Computed values

With r2SCAN meta-GGA, we obtain for germanium-site arsenic (AsGe) (site 2 of 3) in ordered Si0.5Ge0.5 (C2, No. 5) (1 of 15 replaced) a ΔE_sub of 0.64 eV. Calculations on nitrogen-site bromine (BrN) in ε-Co3N (1 of 6 replaced) with GGA-PBEsol yield a ΔE_sub of 5.27 eV. Calculations on titanium-site lutetium (LuTi) in Rh1 Ti2 (I4/mmm, No. 139) (1 of 18 replaced) with GGA-PBEsol yield a ΔE_sub of 1.06 eV. With PET-OMat-S (machine-learned potential), we obtain for copper-site rhodium (RhCu) in stannite Cu2ZnGeS4 (1 of 8 replaced) a ΔE_sub of 1.46 eV. Calculations on Cd substituting for Mg in MgPt5As (P4/mmm) (1 in 4) with rSCAN (remark: doubtful: it includes the strain energy of another functional's geometry) yield a ΔE_sub of 1.74 eV. Calculations on cesium-site barium (BaCs) in As1 Br5 Cs2 (I4mm, No. 107) (1 of 8 replaced) with PET-OMat-S (machine-learned potential) yield a ΔE_sub of -1.30 eV. With TM, we obtain for Zr substituting for Y in YAG (Y3Al5O12) (Ia-3d) (1 in 12) (remark: doubtful: it includes the strain energy of another functional's geometry) a ΔE_sub of 2.11 eV. With r²SCAN+rVV10, we obtain for sulfur-site bromine (BrS) (site 2 of 2) in Cu2 Mg1 S3 Se1 Si1 (Cm, No. 8) (1 of 12 replaced) a ΔE_sub of 1.73 eV. With GGA-PBEsol, we obtain for Fe substituting for Ge in alpha-quartz GeO2 (P3121) (1 in 9) (remark: doubtful: two programs disagree under PBEsol) a ΔE_sub of 2.60 eV. Calculations on Ge substituting for Al in HfPdAgAl (F-43m) (1 in 8) with r2SCAN meta-GGA yield a ΔE_sub of 0.79 eV. Calculations on carbon-site boron (BC) in C1 Hf2 Mg1 (R-3m, No. 166) (1 of 13 replaced) with HSE06 hybrid DFT (remark: doubtful) yield a ΔE_sub of 0.93 eV. With PET-OMat-S (machine-learned potential), we obtain for cobalt-site tin (SnCo) in C15 NbCo2 (1 of 16 replaced) a ΔE_sub of 0.58 eV.